Calculated properties

According to HSE06 (relaxed in HSE06), H at an interstitial site in low-density amorphous InGaZnO4, ρ = 4.75 g cm⁻³ (model 2 (168 atoms/cell), Fermi level at EC, reservoir ½H2) (remark: a learned potential made the glass; not checked against measurements; includes a lasting rearrangement of the glass) has a defect formation energy at the lowest-energy site (q = -1, OH beside two trapped electrons) of -0.71 eV.